Re3Se4Br [P21/c, No. 14] | r2SCAN+rVV10 | ΔE_f -0.50 eV atom⁻¹
Zr3Ru4Ga [P4/mmm] | PBEsol | ΔE_f -0.58 eV atom⁻¹
monoclinic Sr2CdWO6 | r2SCAN | ΔE_f -2.63 eV atom⁻¹
Ca3MnV4(PO4)8 [C2/m, No. 12] | r2SCAN+U | ΔE_f -2.69 eV atom⁻¹
ScB3O6 [Ibam, No. 72] | r2SCAN | ΔE_f -2.85 eV atom⁻¹
AgMg2GaS4 [I-42m, No. 121] | r2SCAN+rVV10 | ΔE_f -1.13 eV atom⁻¹
FeIr5 [C2/m] | r2SCAN | ΔE_f -0.05 eV atom⁻¹
ThCr2Si2-type SmCo2Si2 | PBEsol | ΔE_f -0.86 eV atom⁻¹
Ag16Hg8Sn7MoSe32 [Cm, No. 8] | r2SCAN+rVV10 | ΔE_f -0.25 eV atom⁻¹
ScZr3Co2 [Fd-3m, No. 227] | r2SCAN | ΔE_f -0.08 eV atom⁻¹
Mg8CoAl15O32 [R-3m, No. 166] | r2SCAN | ΔE_f -3.17 eV atom⁻¹
Sc3Hf2Si4 [P41212, No. 92] | r2SCAN | ΔE_f -0.82 eV atom⁻¹
MgCdTeS [P3m1, No. 156] | HSE06 | ΔE_f -0.96 eV atom⁻¹
ZrNi2Si2 [P4/nmm, No. 129], without spin polarization | r2SCAN | ΔE_f -0.83 eV atom⁻¹
Sc5Ir3 [P63/mcm, No. 193] | r2SCAN | ΔE_f -0.88 eV atom⁻¹
Ir2BeSi [Fm-3m, No. 225] | r2SCAN | ΔE_f -0.69 eV atom⁻¹
YSc3Ni4 [P21/m] | r2SCAN | ΔE_f -0.41 eV atom⁻¹
TiPtZn2 [Fm-3m, No. 225], without spin polarization | r2SCAN | ΔE_f -0.52 eV atom⁻¹
orthorhombic ZnAs | r2SCAN | ΔE_f -0.20 eV atom⁻¹
Nb5Ir7 [Pmm2, No. 25] | r2SCAN | ΔE_f -0.53 eV atom⁻¹
AcN [P63mc, No. 186] | r2SCAN | ΔE_f -1.29 eV atom⁻¹
PtHg7As16 [P-1, No. 2] | r2SCAN+rVV10 | ΔE_f 0.06 eV atom⁻¹
PbNi2F9 [P321, No. 150] | r2SCAN | ΔE_f -2.05 eV atom⁻¹
Ba(SCN)Cl [P21/m] | HSEsol | ΔE_f -1.21 eV atom⁻¹
NbRu6Al5 [Immm, No. 71] | r2SCAN | ΔE_f -0.73 eV atom⁻¹
ScFeC2 [P4/nmm, No. 129] | r2SCAN | ΔE_f -0.29 eV atom⁻¹
Y16Hf15AsO56 [R-3m, No. 166] | PBEsol | ΔE_f -3.50 eV atom⁻¹
LiNbTeO6 [R3, No. 146] | r2SCAN | ΔE_f -2.00 eV atom⁻¹
Ag2MgSiS4 [Pmn21, No. 31] | r2SCAN | ΔE_f -0.78 eV atom⁻¹
Y8Al7SbO24 [P-1, No. 2], without spin polarization | r2SCAN0 | ΔE_f -3.47 eV atom⁻¹
YBi2O4I [P4/mmm, No. 123] | r2SCAN+rVV10 | ΔE_f -2.15 eV atom⁻¹
Zn4Se3S [Pmm2, No. 25] | r2SCAN+rVV10 | ΔE_f -0.86 eV atom⁻¹